DFT results

Within r2SCAN, an O atom (bonded to 2 In and 1 Zn; 2.80 Å from the defect) at interstitial H (charge -1; as H on metal; nearest metals Zn at 1.6 Å, Zn at 1.8 Å, Ga at 2.6 Å, Zn at 2.7 Å and In at 3.2 Å) in amorphous form of InGaZnO4 (remark: not checked against measurements; a learned potential made the glass; usually not the lowest form at this charge; without the cell's charged background, about 0.2 eV higher per unit of positive charge; with the core hole its sign may differ) is found to have an initial-state O 1s core-level binding energy shift relative to the O average in the defect-free film of -0.41 eV and a change in the atom's initial-state O 1s binding energy on introducing the defect of -0.16 eV.